HSE predicts that an N dangling bond (backed by two Si) with added H near the interface of Si3N4 on the polar faces of GaN (5.3 Å into the amorphous Si3N4 from interface 1, the Ga face, (0001), of GaN against Si3N4) (remark: one site in one model; a lower structure may be missing; a form with H as a separate proton is probably lower; not checked against measurements) has a H passivation (binding) energy vs. interstitial H at 1.8 Å depth in amorphous Si₃N₄, E_F − E_V = 0 in GaN, positive if bound of -3.09 eV.